First-principles data

PBEsol ΔSCF on r2SCAN+rVV10 geometries run on adsorbate-free Cu(111), surface Cu atom (bonded to 9 Cu, and to N of the adsorbate; 0.1 Å above the adsorbate-free surface's top heavy atom; one of 2 alike) beside intact adsorbed MeNHNH2, adsorbed at an areal density of 1.14/nm² (remark: its lab check passed, but had no case like this) finished: Cu 2p3/2 BE (vs. E_F, one-point calibration to experiment) = 932.56 eV, Cu 2p3/2 core-level shift with respect to the substrate line = -0.25 eV